We ran HSE on a Si vacancy with added H near the interface of SiO2 on the polar faces of 4H-SiC (distance from interface 1 3.2 Å, within 4H-SiC, (0001) Si-face in contact with SiO₂) (remark: one site in one model; this method missed its lab check) and found that its (-1/-2) charge transition level above the VBM of 4H-SiC is 2.05 eV and its (-2/-3) charge transition level above the VBM of 4H-SiC is 2.64 eV.
When Heusler Ni₂TaAl (relaxed using the r2SCAN functional) is calculated with r²SCAN (remark: the lattice has imaginary phonons at 295 K in one or more functionals), the ρλ at constant λ is 12.0 ×10⁻¹⁶ Ω m².
We ran rev-vdW-DF2 with HSE06 band edges on Rh on C's site in 3C-SiC (space group F-43m) (with the pure elements as reservoirs) (remark: not converged with the cell's size; not checked against measurements) and found that its defect formation energy at mid-gap is 3.07 eV and its most stable charge state with the Fermi level at midgap is 1 e.
When the Σ51 (1 1 10)[1-10] symmetric tilt grain boundary in bcc W is calculated with r²SCAN, the smallest distance between two W atoms is 2.45 Å.
When the elementary step CH₂CH* + * → CH₂* + CH* on Ru(0001) is calculated with optB88-vdW//rev-vdW-DF2 (remark: not checked against measurements), the reaction energy for separately adsorbed reactants and products is -0.33 eV.
When gaseous SiCl(SMe2) (name: chloro(dimethyl sulfide)silicon) is calculated with ωB97M-V//ωB97X-D3(BJ) (remark: not checked against measurements), the adiabatic IP is 6.05 eV.
When a free-standing (112) film of 8 cation layers cut from tetragonal (P42/nmc) Hf0.5Zr0.5O2 (indexed on a 3.6 × 3.6 × 5.2 Å cell, Hf and Zr in alternate planes, with 2 × (O replaced by 2 F) on each face per 37 Å² cell) is calculated with r2SCAN+rVV10 (remark: not checked against measurements; the k-mesh can miss a band edge), the Eea relative to the bulk conduction-band edge (mean of both sides) is 4.66 eV.
We ran r2SCAN on HSE06 geometries on a C_O center in monoclinic zirconia (space group P2₁/c) (charge +1, spin 1/2, on the O site with 3 Zr at a mean 2.09 Å, about C1 symmetry, nucleus: O with 3 Zr at 2.05 to 2.13 Å, 2.72 Å from the atom with the most spin) (remark: this charge is never the stable one) and found that its nuclear quadrupole coupling constant of ¹⁷O is 0.57 MHz and its ∫(ρ↑ − ρ↓) dV over the atom's Voronoi cell is 0.042 electrons.